Task: estimate the r2SCAN meta-GGA result for Ca substituting for C (Ca_C) in 4H-SiC (4H polytype, hexagonal (h) C site, charge -1, 1 unpaired electron, Ca relaxed off the site) (remark: its structure depends on the supercell's size).
Answer: interatomic distance between Ca and the closest of the carbon atoms neighboring it or its unrelaxed position 2.40 Å, d(Ca–Si) for the 2 closest Si neighboring Ca or its starting site 2.47 Å, Ca–C distance for the 2nd nearest C atom among the neighbors of Ca and of its initial site 2.49 Å, Ca–Si distance for the 3rd nearest Si atom among the neighbors of Ca and of its initial site 2.57 Å and d(Ca–Si) for the 4th closest Si atom among the neighbours of Ca and of its initial site 2.67 Å

Q: What does HSE06 hybrid DFT give for Ca on C's site in C (Fd-3m) (charge -1, 1 unpaired electron) (remark: from a small supercell, whose images affect the defect strongly)?
A: The radial distance R of the 2 nearest C atoms from Ca is 1.88 Å, the Ca–C bond-stretching stiffness for each of the 2 C atoms closest to Ca is 27.7 eV/Å², the 3rd to 4th shortest Ca–C interatomic distance is 2.01 Å and the spring constant for stretching between calcium and the 3rd to 4th closest carbon atoms is 21.4 eV/Å².